| crystal | space group | theory | result |
|---|---|---|---|
| Bi2Se9Sn6 | Cmcm | r2SCAN+rVV10 | hole mass along the a-axis 0.19 m₀; b-axis hole mass m_h,b 0.35 m₀; hole mass parallel to the c-axis 0.88 m₀ |
| Ce2CuKS5 | I4/mcm | r²SCAN | m* of holes parallel to the (001) plane 1.0 m₀; hole mass parallel to the c-axis 1.1 m₀ |